Simulation summary

Calculations on RuO2 (110) [P4_2/mnm] deposited on InGaAs2 (100) [P-4m2] [zincblende (110)] with r²SCAN+rVV10 yield a smallest cross-interface atomic separation of 1.85 Å and an interfacial dipole energy of 0.915 eV.